SrCu9Ge4 (I4/mcm) by r2SCAN meta-GGA => plasma frequency 3.31 eV, root mean square (RMS) electron velocity on the Fermi surface 5.87 ×10⁵ m/s, ρλ 27.9 ×10⁻¹⁶ Ω m², lowest plasma frequency ω$_p$ 3.08 eV, Drude plasma energy (maximum over directions) 3.42 eV, electrical resistivity times electron mean free path (ρ·λ) for transport along the best axis 25.1 ×10⁻¹⁶ Ω m²